DFT results

| compound | case | theory | remark | Eth (thermochemical, 0 K) [eV] |
|---|---|---|---|---|
| dissociative electron ionisation of an isolated IO molecule (products: O, I⁺, 2 e⁻) | - | PBE0-D3(BJ)//ωB97X-D3(BJ) | not checked against measurements | 12.65 |
| formation of the GaH⁺/I⁻ ion pair in electron collisions with free GaHI molecules | - | PBE0-D3(BJ)//ωB97X-D3(BJ) | not checked against measurements | 7.25 |
| electron-attachment-induced fragmentation of vapor-phase SiH₃(NCO) into SiH₂(NCO)⁻ and neutral H | - | PBE0-D3(BJ)//ωB97X-D3(BJ) | not checked against measurements | 1.92 |
| the gas-phase dissociative electron attachment e⁻ + AlMe2(SiCl3) → AlMe(SiCl3)⁻ + CH3 | - | B2GP-PLYP-D3(BJ)//ωB97X-D3(BJ) | not checked against measurements | 1.33 |
| gas-phase dissociative ionization e⁻ + CuCp(OH2) → Cu(OH2)⁺ + Cp + 2 e⁻ | - | ωB97M-V//ωB97X-D3(BJ) | not checked against measurements | 9.15 |
| gas-phase dissociative electron attachment e⁻ + TaCl4(SMe) → TaCl3(SMe)⁻ + Cl | - | r²SCAN-D4//ωB97X-D3(BJ) | not checked against measurements | 2.32 |
| formation of the CCl⁺/Cl⁻ ion pair in electron collisions with free CCl₂ molecules | - | B2GP-PLYP-D3(BJ)//ωB97X-D3(BJ) | not checked against measurements | 8.59 |
| gas-phase EI fragmentation pathway V(O)H + e⁻ → VO + H⁺ + 2e⁻ | - | r²SCAN-D4//ωB97X-D3(BJ) | not checked against measurements | 16.00 |
| gas-phase ion-pair formation e⁻ + WOCl4(NHMe2) → WCl4(NHMe2)⁺ + O⁻ + e⁻ | - | B2GP-PLYP-D3(BJ)//ωB97X-D3(BJ) | not checked against measurements | 12.00 |
| the gas-phase dissociative ionization e⁻ + Mo(cod) → Mo + cod⁺ + 2 e⁻ | cod: 1,5-cyclooctadiene | ωB97M-V//ωB97X-D3(BJ) | not checked against measurements | 10.10 |
| gas-phase ion-pair formation e⁻ + BeMe2 → BeMe⁺ + CH3⁻ + e⁻ | - | PBE0-D3(BJ)//ωB97X-D3(BJ) | not checked against measurements | 11.86 |
| gas-phase dissociative electron attachment e⁻ + AlMe2(OiPr) → AlMe(OiPr) + CH3⁻ | - | r²SCAN-D4//ωB97X-D3(BJ) | not checked against measurements | 3.37 |
| gas-phase dissociative ionization e⁻ + AlMe2(OEt) → AlMe(OEt) + CH3⁺ + 2 e⁻ | - | CCSD(T)//ωB97X-D3(BJ) | not checked against measurements | 13.34 |
| fragmentation of vapor-phase CF₃CH₂OH on electron capture into a structurally rearranged CF₃CHOH⁻ ion and a neutral hydrogen atom | parent molecule: 2,2,2-trifluoroethanol | B2GP-PLYP-D3(BJ)//ωB97X-D3(BJ) | not checked against measurements | 1.57 |
| formation of the MoFCl⁺/O⁻ ion pair in electron collisions with free MoOFCl molecules | - | PBE0-D3(BJ)//ωB97X-D3(BJ) | not checked against measurements | 13.89 |
| gas-phase electron-impact dissociative ionization Co(CO)(NO)(N₂) + e⁻ → N₂⁺ + Co(CO)(NO) + 2e⁻ | - | ωB97M-V//ωB97X-D3(BJ) | not checked against measurements; spin-contaminated | 16.46 |
| gas-phase EI fragmentation pathway GaOF + e⁻ → GaO + F⁺ + 2e⁻ | - | B2GP-PLYP-D3(BJ)//ωB97X-D3(BJ) | not checked against measurements | 22.25 |
| formation of the CF₂CO⁺/F⁻ ion pair in electron collisions with free CF₃CO molecules | parent molecule: trifluoroacetyl radical | r²SCAN-D4//ωB97X-D3(BJ) | not checked against measurements | 9.80 |
| fragmentation of a free Pd(OAc) molecule into Pd⁺ + OAc⁻ by inelastic electron scattering | - | r²SCAN-D4//ωB97X-D3(BJ) | not checked against measurements | 8.47 |
| the gas-phase dissociative electron attachment e⁻ + AlMe2(CH2tBu) → AlMe2 + CH2tBu⁻ | - | B2GP-PLYP-D3(BJ)//ωB97X-D3(BJ) | not checked against measurements | 3.29 |
| gas-phase dissociative ionization e⁻ + AlH(NHMe) → AlH + NHMe⁺ (rearranged) + 2 e⁻ | - | ωB97M-V//ωB97X-D3(BJ) | not checked against measurements | 8.53 |
| gas-phase dissociative ionization e⁻ + La(iPrCp)2 → La(iPrCp)⁺ (rearranged) + iPrCp + 2 e⁻ | - | r²SCAN-D4//ωB97X-D3(BJ) | not checked against measurements | 8.62 |
| gas-phase dissociative ionization e⁻ + GeH3(OiPr) → GeH2(OiPr)⁺ + H + 2 e⁻ | - | B2GP-PLYP-D3(BJ)//ωB97X-D3(BJ) | not checked against measurements | 10.43 |
| gas-phase ion-pair formation e⁻ + PMe2(iPr) → PMe2⁻ + iPr⁺ + e⁻ | - | ωB97M-V//ωB97X-D3(BJ) | not checked against measurements | 9.56 |
| the gas-phase dissociative ionization e⁻ + PhNMe2 → C7H8N (SMILES C[N]c1ccccc1) + CH3⁺ + 2 e⁻ | parent molecule: N,N-dimethylaniline | ωB97M-V//ωB97X-D3(BJ) | - | 12.72 |
| gas-phase ion-pair formation e⁻ + HMe-amd → CH3NCCH3⁺ + NHMe⁻ + e⁻ | parent molecule: N,N'-dimethylacetamidine | r²SCAN-D4//ωB97X-D3(BJ) | not checked against measurements | 9.11 |
| the gas-phase dissociative electron attachment e⁻ + InH2(tBu) → InH(tBu)⁻ + H | - | CCSD(T)//ωB97X-D3(BJ) | not checked against measurements | 1.48 |
| gas-phase dissociative electron attachment e⁻ + SiMe2(NH2)2 → SiMe(NH2)2⁻ + CH3 | - | PBE0-D3(BJ)//ωB97X-D3(BJ) | not checked against measurements | 3.18 |
| reaction GaF₃(C₂H₄)(g) + e⁻ → GaF₂(C₂H₄)⁺(g) + F(g) + 2e⁻ | - | ωB97M-V//ωB97X-D3(BJ) | not checked against measurements | 12.88 |
| gas-phase EI fragmentation pathway NbCl₅ + e⁻ → NbCl₄ + Cl⁺ + 2e⁻ | - | CCSD(T)//ωB97X-D3(BJ) | not checked against measurements | 15.78 |
| gas-phase dissociative ionization e⁻ + PH(tBu) → P(tBu) + H⁺ + 2 e⁻ | - | ωB97M-V//ωB97X-D3(BJ) | not checked against measurements | 16.73 |
| formation of the HfBr₂⁺/Cl⁻ ion pair in electron collisions with free HfClBr₂ molecules | - | ωB97M-V//ωB97X-D3(BJ) | not checked against measurements | 9.03 |